Task: estimate the PET-OMat-S (machine-learned potential) result for MnFe2Ni3 [P4/mmm, #123].
Answer: VRH shear modulus G 76.52 GPa, polycrystalline Young's modulus (Hill) 196.9 GPa, C11 269.5 GPa, C12 22.30 GPa, C13 149.8 GPa and C33 277.6 GPa

Task: estimate the MACE-MPA-0 (machine-learned potential) result for La3CoGa3Ge2 [P-62m].
Answer: VRH shear modulus G 30.40 GPa, polycrystalline Young's modulus (Hill) 78.54 GPa, C11 77.63 GPa, C12 48.86 GPa, C13 47.45 GPa and C33 140.4 GPa

Task: estimate the PET-OMat-S (machine-learned potential) result for Li4Al2GaBSe8 [C2, #5].
Answer: VRH shear modulus G 19.13 GPa, polycrystalline Young's modulus (Hill) 49.26 GPa, largest normal-mode wavenumber at the simulation cell's Brillouin-zone center 533.5 cm^-1, mixing energy relative to Li2AlBSe4 and Li2AlGaSe4 in the I-4 structure 9.626 meV/atom, Poisson's ratio from the Hill-averaged bulk and shear moduli 0.288 and vL (polycrystal) 4.175 km/s

Q: What does PET-OMat-S (machine-learned potential) give for Ta8Pd [I4/mmm]?
A: The VRH shear modulus G is 53.22 GPa, the polycrystalline Young's modulus (Hill) is 146.2 GPa, the C11 is 255.3 GPa, the C12 is 152.3 GPa, the C13 is 167.7 GPa and the C33 is 242.0 GPa.

Q: What does PET-OMat-S (machine-learned potential) give for HfPd5In4 [P4/mmm]?
A: The VRH shear modulus G is 30.16 GPa, the polycrystalline Young's modulus (Hill) is 82.57 GPa, the C11 is 128.2 GPa, the C12 is 97.99 GPa, the C13 is 90.22 GPa and the C33 is 130.5 GPa.

Q: What does MACE-MPA-0 (machine-learned potential) give for Ba2SrO3 [Immm, #71]?
A: The VRH shear modulus G is 39.37 GPa, the polycrystalline Young's modulus (Hill) is 99.25 GPa, the Poisson's ratio from the Hill-averaged bulk and shear moduli is 0.261, the vL (polycrystal) is 4.672 km/s, the transverse acoustic velocity vT in polycrystalline form is 2.658 km/s and the Debye characteristic temperature from elastic data is 322.1 K.

Q: What does SevenNet-0 (machine-learned potential) give for ordered Ta0.75Nb0.25Fe3 [Im-3m, #229]?
A: The VRH shear modulus G is 23.81 GPa, the polycrystalline Young's modulus (Hill) is 67.70 GPa, the largest normal-mode wavenumber at the simulation cell's Brillouin-zone center is 218.9 cm^-1, the mixing energy relative to NbFe3 and TaFe3 in the Pm-3m structure is -0.184 meV/atom and the Poisson's ratio from the Hill-averaged bulk and shear moduli is 0.422.

Q: What does PET-OMAD-S (machine-learned potential) give for ZrAlNb2C3 [Cm]?
A: The VRH shear modulus G is 103.0 GPa, the polycrystalline Young's modulus (Hill) is 259.6 GPa, the largest normal-mode wavenumber at the simulation cell's Brillouin-zone center is 673.9 cm^-1, the mixing energy relative to Zr2Nb2C3 and Al2Nb2C3 in the C2/m structure is 40.92 meV/atom, the Poisson's ratio from the Hill-averaged bulk and shear moduli is 0.261 and the vL (polycrystal) is 7.064 km/s.

Task: estimate the MACE-MPA-0 (machine-learned potential) result for La3RhPt2In3 [P-62m, #189].
Answer: VRH shear modulus G 27.80 GPa, polycrystalline Young's modulus (Hill) 74.91 GPa, C11 112.9 GPa, C12 59.83 GPa, C13 72.99 GPa and C33 98.02 GPa

Q: What does EAM (force field) give for Ni2CuAl5 [R3m] (remark: doubtful: it relaxed to a cell whose proportions differ from the given one's by over 8%)?
A: The VRH shear modulus G is 32.43 GPa, the polycrystalline Young's modulus (Hill) is 86.03 GPa, the C11 is 132.9 GPa, the C12 is 63.17 GPa, the C13 is 55.53 GPa and the C33 is 128.9 GPa.

Q: What does PET-MAD-S 1.6 (machine-learned potential) give for Ta5Pd [Cmmm]?
A: The VRH shear modulus G is 63.48 GPa, the polycrystalline Young's modulus (Hill) is 169.7 GPa, the Poisson's ratio from the Hill-averaged bulk and shear moduli is 0.337, the vL (polycrystal) is 4.011 km/s, the transverse acoustic velocity vT in polycrystalline form is 1.991 km/s and the Debye characteristic temperature from elastic data is 256.3 K.

Task: estimate the PBEsol result for Hf4Ti4C5 [R3m, #160].
Answer: VRH shear modulus G 115.2 GPa, polycrystalline Young's modulus (Hill) 283.7 GPa, C11 364.4 GPa, C12 98.25 GPa, C13 88.71 GPa and C33 310.9 GPa

Task: estimate the SevenNet-0 (machine-learned potential) result for PdSnF6 [P-31c, #163] (remark: doubtful: the cell is unstable against strain in DFT).
Answer: VRH shear modulus G 12.03 GPa, polycrystalline Young's modulus (Hill) 31.60 GPa, C11 39.16 GPa, C12 17.57 GPa, C13 22.54 GPa and C33 56.87 GPa

Task: estimate the PET-OMat-S (machine-learned potential) result for La2Pt3AgSi4 [P-4m2, #115].
Answer: VRH shear modulus G 52.92 GPa, polycrystalline Young's modulus (Hill) 139.6 GPa, C11 193.1 GPa, C12 79.38 GPa, C13 105.0 GPa and C33 195.4 GPa

Q: What does PET-OMAD-S+D3(BJ) (machine-learned potential) give for YTaIr2Sb2 [Pmn21]?
A: The VRH shear modulus G is 69.29 GPa, the polycrystalline Young's modulus (Hill) is 181.0 GPa, the Poisson's ratio from the Hill-averaged bulk and shear moduli is 0.306, the vL (polycrystal) is 4.522 km/s, the transverse acoustic velocity vT in polycrystalline form is 2.390 km/s and the Debye characteristic temperature from elastic data is 290.7 K.

Q: What does PET-OMat-S+D3(BJ) (machine-learned potential) give for ordered In0.625Ga0.375Se0.75S0.25 [P3m1, #156]?
A: The VRH shear modulus G is 15.54 GPa, the polycrystalline Young's modulus (Hill) is 39.71 GPa, the C11 is 74.06 GPa, the C12 is 23.81 GPa, the C13 is 12.75 GPa and the C33 is 38.75 GPa.

Q: What does MACE-MPA-0 (machine-learned potential) give for SbAs3N4O4 [P1, #1]?
A: The VRH shear modulus G is 15.97 GPa, the polycrystalline Young's modulus (Hill) is 38.80 GPa, the largest normal-mode wavenumber at the simulation cell's Brillouin-zone center is 914.5 cm^-1, the mixing energy relative to SbNO and AsNO in the Cc structure is 7.513 meV/atom, the Poisson's ratio from the Hill-averaged bulk and shear moduli is 0.215 and the vL (polycrystal) is 3.441 km/s.

Task: estimate the MACE-MPA-0 (machine-learned potential) result for Zr7TaCo2Ni2 [Cmm2, #35].
Answer: VRH shear modulus G 34.78 GPa, polycrystalline Young's modulus (Hill) 95.91 GPa, largest normal-mode wavenumber at the simulation cell's Brillouin-zone center 190.8 cm^-1, mixing energy relative to Ta4CoNi and Zr4CoNi in the Cmme structure 11.27 meV/atom, Poisson's ratio from the Hill-averaged bulk and shear moduli 0.379 and vL (polycrystal) 4.701 km/s

Task: estimate the MACE-MPA-0+D3(BJ) (machine-learned potential) result for RbCdIrCl6 [P312, #149].
Answer: VRH shear modulus G 7.34 GPa, polycrystalline Young's modulus (Hill) 19.13 GPa, C11 40.43 GPa, C12 21.24 GPa, C13 11.16 GPa and C33 12.43 GPa

Q: What does PET-MAD-S 1.6 (machine-learned potential) give for LiLuSe2 [R-3m]?
A: The VRH shear modulus G is 30.52 GPa, the polycrystalline Young's modulus (Hill) is 74.56 GPa, the Poisson's ratio from the Hill-averaged bulk and shear moduli is 0.221, the vL (polycrystal) is 3.649 km/s, the transverse acoustic velocity vT in polycrystalline form is 2.183 km/s and the Debye characteristic temperature from elastic data is 256.6 K.

Task: estimate the MACE-MPA-0 (machine-learned potential) result for LaPd3RhHg [R3m, #160].
Answer: VRH shear modulus G 32.85 GPa, polycrystalline Young's modulus (Hill) 89.26 GPa, largest normal-mode wavenumber at the simulation cell's Brillouin-zone center 212.6 cm^-1, mixing energy relative to LaPd4Hg and LaRh4Hg in the F-43m structure 24.65 meV/atom, Poisson's ratio from the Hill-averaged bulk and shear moduli 0.359 and vL (polycrystal) 3.666 km/s

Q: What does HSE06 give for BaAl4O7 [P6_3/m, #176]?
A: The VRH shear modulus G is 93.94 GPa, the polycrystalline Young's modulus (Hill) is 237.2 GPa, the C11 is 295.1 GPa, the C12 is 127.5 GPa, the C13 is 78.20 GPa and the C33 is 341.6 GPa.

Q: What does PET-OMat-S (machine-learned potential) give for TaTi3Co12 [Immm, #71]?
A: The VRH shear modulus G is 78.48 GPa, the polycrystalline Young's modulus (Hill) is 205.8 GPa, the largest normal-mode wavenumber at the simulation cell's Brillouin-zone center is 265.5 cm^-1, the mixing energy relative to TiCo3 and TaCo3 in the I4/mmm structure is 2.359 meV/atom, the Poisson's ratio from the Hill-averaged bulk and shear moduli is 0.311 and the vL (polycrystal) is 5.619 km/s.

Q: What does SevenNet-l3i5 (machine-learned potential) give for Cr8B3C [P422, #89]?
A: The VRH shear modulus G is 125.0 GPa, the polycrystalline Young's modulus (Hill) is 327.4 GPa, the largest normal-mode wavenumber at the simulation cell's Brillouin-zone center is 618.5 cm^-1, the mixing energy relative to Cr2B and Cr2C in the I4/mcm structure is 8.708 meV/atom, the Poisson's ratio from the Hill-averaged bulk and shear moduli is 0.310 and the vL (polycrystal) is 8.154 km/s.